Simulation summary

We ran r²SCAN on interstitial O in ThFeAsN (P4/nmm) (remark: may include the filling of a band) and found that its binding energy of one added O atom is 1.27 eV.

When interstitial O in BaNi12B6 (R-3m) is calculated with LDA, the binding energy of one added O atom is 1.28 eV, the volume that one added O atom takes up is 8.1 Å³ and the change of the cell's net moment with one O atom added is 0.00 μB.

We ran r²SCAN on O in an interstitial position (O_i) in Cu3Au-type MnNi3 and found that its binding energy of one added O atom is 0.59 eV, its volume that one added O atom takes up is 9.5 Å³ and its change of the cell's net moment with one O atom added is 2.4 μB.

When O in an interstitial position (O_i) in wurtzite aluminum nitride is calculated with r²SCAN, the binding energy of one added O atom is -1.34 eV, the volume that one added O atom takes up is 9.4 Å³ and the change of the cell's net moment with one O atom added is 0.00 μB.